DFT (PBE) predicts that Si_C in hexagonal Nb₅C₂N₃ (P6̄m2) (1 out of 8) (remark: doubtful: it includes the strain energy of another functional's geometry) has a substitution energy E_sub of 3.1 eV.

PW91 gives P_Si in trigonal Ge₇Si (P3m1) (1 out of 4) (remark: doubtful: it includes the strain energy of another functional's geometry) a substitution energy E_sub of 0.3 eV.